α-quartz SiO2 in P3221, Cr on Si's site, charge -2, spin 2, about C2 symmetry, nucleus: O with 2 Si at 1.60 to 1.61 Å, 3.57 Å from the atom with the most spin, mean of 4 alike
functional: r2SCAN on HSE06 geometries
eQV_zz/h at the ¹⁷O nucleus: -5.38 MHz
local spin population from Voronoi analysis: 0.007 electrons

InGaZnO4 (R3m) with Sb on 25% of the In sites (3.1×10²¹ cm⁻³), crystal with Ga and Zn in separate layers, periodic array of neutral dopants, at the undoped r2SCAN lattice, no spin-orbit coupling
functional: r²SCAN
remark: not checked against measurements; one dopant per cell can't show mixed charge states
ratio of free-carrier concentration in the host bands to dopant concentration: 0.00

parallel-stacked bilayer MoS2 along the AbA BcB → AbA CaC sliding path, at +2% biaxial strain, sites lettered from the bottom, anions in capitals
functional: optB86b-vdW
remark: not checked against measurements
lattice const. (fixed to the 1L value at this strain): 3.224 Å
shift in the vacuum electrostatic potential step, Δ(V_above − V_below): 132.0 mV
switchable 2D sheet polarization (half the size of the change in dipole per area normal to the plane): 0.584 pC/m
2D elastic tensor component C11 of one layer: 120.0 N/m
2D elastic tensor component C12 of one layer: 28.8 N/m

substitutional Sc on the Al site at the Al3Sc(111)/Ru(0001) coincidence interface, one antisite atom per 0.87 nm², matched at 3:13 surface cells, rotated by 16.1°, Ru strained by 2.7% and 2.7%
functional: RPBE
remark: not checked against measurements; an idealized interface, with no sites tried inside the Ru
min E_seg vs. substitutional solute in bulk Al3Sc (E_seg < 0: segregation favored): -0.46 eV

gas-phase reaction [Y(vinyl)3]2 → 2 Y(vinyl)3
functional: ωB97M-V//PBE0-D3(BJ)
remark: not checked against measurements
dissociation enthalpy (T = 298 K): 205.7 kJ mol⁻¹
reaction Gibbs free energy at 298 K and 1 bar: 141 kJ mol⁻¹
reaction Gibbs free energy at 500 K and 1 bar: 98 kJ mol⁻¹
reaction Gibbs free energy at 700 K and 1 bar: 58 kJ mol⁻¹

the reaction CH2NH* → CH2* + NH* on Al-terminated γ-TiAl(110)
functional: harmonic transition-state theory on rev-vdW-DF2
remark: this method missed its lab check on barriers
base-10 logarithm of the forward reaction rate constant in s⁻¹ at 200 °C: 7.2
base-10 logarithm of the forward reaction rate constant in s⁻¹ at 300 °C: 8.2
base-10 logarithm of the forward reaction rate constant in s⁻¹ at 400 °C: 9.0
log10 of the reverse rate coefficient in s⁻¹ per surface site at 300 °C, for unit coverages of the reacting species: -5.0
log10 of the reactive sticking coefficient at 300 °C: 0.0

the reaction TiF4* + AlI2* → AlFI2* + TiF3* on Al-terminated Al3Ti(110)
functional: rev-vdW-DF2
remark: this method missed its lab check
activation energy relative to the separately adsorbed reactants: 0.66 eV

the reaction SiCl* → Cl* + Si* on Si-terminated PtSi(011) (axes b < a < c)
functional: RPBE//rev-vdW-DF2
ETS − EIS, with the adsorbed reactant as initial state: 0.45 eV

amorphous InGaZnO4, O atom (bonded to 1 In, 1 Ga and 2 Zn; 2.97 Å from the defect) at an O vacancy holding one H (charge -1; as H on metal; the missing O was bonded to 3 In and 1 Ga; nearest metals Ga at 1.5 Å, Zn at 1.9 Å, Ga at 2.2 Å, Zn at 3.2 Å and Ga at 3.3 Å)
functional: r²SCAN
remark: not checked against measurements; a learned potential made the glass; metals trap two of the electrons, and in HSE06 such forms are almost never as stable as charge +1; without the cell's charged background, about 0.2 eV higher per unit of positive charge; with the core hole its sign may differ
initial-state O 1s core-level binding energy shift relative to the O average in the defect-free film: 0.11 eV
initial-state O 1s core-level shift (CLS) from the same atom's binding energy in the pristine structure: 0.08 eV

titanium mononitride in Fm-3m, No. 225, self-supporting film (orientation (111), thickness 1.1 nm), 9 atomic layers, both faces Ti-terminated
functional: r²SCAN
remark: magnetic here, unlike the bulk, perhaps spuriously
density of states at the Fermi level: 0.459 states/(eV atom)

As dangling bond (backed by one As, one Ga and one In) with O in place of the As near the interface of Al2O3 on As-terminated In0.5Ga0.5As(001), 0.9 Å into the In0.5Ga0.5As from interface 1, the upper As-terminated (001) face of In0.5Ga0.5As against Al2O3
functional: r²SCAN
remark: one site in one model; one charge is only metastable; the same calculation in HSE06 missed its lab check
+1/0 trap level above the In0.5Ga0.5As valence band edge: -0.28 eV

wurtzite AlN with Zn on 25% of the cation sites and Sn on 25% of the cation sites, stress-free, one quasi-random Al24Zn12Sn12N48 cell
functional: r²SCAN
remark: not checked against measurements
a-axis length: 3.242 Å
lattice constant c: 5.232 Å

Sb atom inserted into amorphous SiO2, charge +3, Fermi level at mid-gap, mean over cells' lowest sites
functional: HSE06 on r2SCAN geometries
remark: not checked against measurements; a learned potential made the glass
incorporation energy relative to an isolated Sb atom: 4.29 eV

amorphous phase of In-Ga-Zn-O with 1:3:2 cation stoichiometry, Ga atom (bonded to 4 O; 3.80 Å from the defect) at interstitial H (charge +1; as a hydroxyl; nearest metals Zn at 2.4 Å, In at 2.4 Å, Zn at 2.5 Å, Zn at 2.7 Å and Zn at 2.7 Å)
functional: LAK on r2SCAN geometries
remark: such values missed their lab check; a learned potential made the glass
⁷¹Ga quadrupolar coupling constant C_Q: 5.8 MHz

amorphous Al2O3 with 7.2 OH per nm², reaction O-H* + MoOF4 → O-MoOF3* + HF at a full inhibitor layer of aniline (bound by aniline + OH* → C6H6N* + H2O; 4.5 per nm²), 1.11 nm² cell, gas at 10 Pa
functional: transition-state theory on r2SCAN+rVV10
remark: not checked against measurements; from a constrained structure, not a true saddle; includes a rearrangement of the surface; one patch of a glass that a learned potential made; other bonds change too; the slab has a lower form; the true top may be higher; with estimated vibrations
log10 of the net turnover frequency in s⁻¹ at 250 °C, neglecting competing reactions: -13.0
log10 of the net turnover frequency in s⁻¹ at 400 °C, neglecting competing reactions: -10.3
log10 of the net turnover frequency in s⁻¹ at 550 °C, neglecting competing reactions: -8.5

gaseous NbCl2, name: niobium dichloride
functional: B2GP-PLYP-D3(BJ)//ωB97X-D3(BJ)
remark: not checked against measurements
vertical ionization energy: 8.30 eV
adiabatic ionisation energy: 8.03 eV
E(neutral) − E(anion) with both at the neutral equilibrium geometry: 1.24 eV